crystal, symmetry, system, method, result
Hf3Ti2N5, R-3m, -, PBE, lattice parameter a 3.150 Å; c-axis lattice parameter 38.23 Å; ρ_calc 10.64 g/cm³; avg. NN distance rNN 2.206 Å; smallest first-neighbour distance of titanium 2.178 Å; largest Ti–ligand distance in the first coordination shell 2.195 Å
Ag3LiS2, Ibam, +1.5% uniaxial strain along [100], PBEsol, lattice parameter a 6.893 Å; length of lattice vector b 11.72 Å; c-axis lattice parameter 6.177 Å; ρ_calc 5.255 g/cm³; avg. NN distance rNN 2.354 Å; smallest first-neighbour distance of lithium 2.420 Å
tetragonal Pb2HfNbO6, "P4/mmm, #123", -, PBEsol, lattice parameter a 5.761 Å; c-axis lattice parameter 4.075 Å; ρ_calc 9.599 g/cm³; avg. NN distance rNN 2.189 Å
monoclinic Ti3VO8, "C2/m, #12", (100) plane strained biaxially by +1.5%, PBEsol, lattice parameter a 8.985 Å; length of lattice vector b 5.914 Å; c-axis lattice parameter 4.646 Å; ρ_calc 4.339 g/cm³; avg. NN distance rNN 1.932 Å; smallest first-neighbour distance of titanium 1.942 Å
monoclinic LiPSe2, "C2/m, #12", -, r2SCAN, "lattice parameter a 7.895 Å; length of lattice vector b 7.878 Å; c-axis lattice parameter 5.615 Å; ρ_calc 3.749 g/cm³; avg. NN distance rNN 2.392 Å; ∠(a, c) of the conventional cell 96.50 deg"
orthorhombic TiRuNi2Si8, "Cmmm, #65", at 8 GPa, PBEsol, lattice parameter a 6.876 Å; length of lattice vector b 12.94 Å; c-axis lattice parameter 3.622 Å; ρ_calc 5.060 g/cm³; avg. NN distance rNN 2.325 Å; smallest first-neighbour distance of titanium 2.518 Å
tetragonal CdSnO2, "P4/nmm, #129", at 1.5 GPa, r2SCAN+D3(BJ), lattice parameter a 3.991 Å; c-axis lattice parameter 7.719 Å; ρ_calc 7.108 g/cm³; avg. NN distance rNN 2.220 Å; smallest first-neighbour distance of cadmium 2.204 Å; largest Cd–ligand distance in the first coordination shell 2.204 Å
tetragonal LiBiHf2O6, "I-42m, #121", at 8 GPa, PBEsol, lattice parameter a 5.497 Å; c-axis lattice parameter 8.080 Å; ρ_calc 9.097 g/cm³; avg. NN distance rNN 2.107 Å; smallest first-neighbour distance of bismuth 2.382 Å; largest Bi–ligand distance in the first coordination shell 2.382 Å